According to GW (G0W0 from r2SCAN), trigonal TeAsBr (P3m1) has a calculated energy band gap of 1.58 eV.
According to HSE03, cubic Rb<sub>3</sub>VTe<sub>4</sub> (I-43m) (keeping the K<sub>3</sub>VTe<sub>4</sub> lattice) has a calculated energy band gap of 1.27 eV.
At the HSE06 level, tetragonal V<sub>2</sub>CoNi<sub>3</sub> (P4/mmm) (remark: doubtful: the cell isn't fully relaxed) shows a calculated energy band gap of 0.00 eV.
According to rev-vdW-DF2, monoclinic NbPtS<sub>2</sub>Se<sub>2</sub> (Pm) (P = 4 GPa) has a calculated energy band gap of 0.00 eV.
According to rVV10, hexagonal Kr (krypton) (P6<sub>3</sub>/mmc) (P = 0.5 GPa) has a calculated energy band gap of 6.82 eV. In the lab, Kr (solid, Fm-3m) at ambient pressure shows a band gap of 11.7 eV.
At the PBEsol level, Mn4GaGe3 (R3) (+1.2% biaxial strain in the (10-10) plane) shows a calculated energy band gap of 0.00 eV.
According to PBEsol, Pb2S3 (P21/c) has a calculated energy band gap of 0.00 eV.
At the GFN1-xTB (tight binding) level, orthorhombic GeSi<sub>5</sub> (C222) (+3% biaxial strain parallel to (001), zero out-of-plane strain) shows a calculated energy band gap of 0.40 eV.